Crystal  Space group  Theory  Remark  Formation energy from the elements [eV/atom]
Os4O5  Cmcm, orthorhombic  rev-vdW-DF2  doubtful: it includes the strain energy of another functional's geometry  -0.23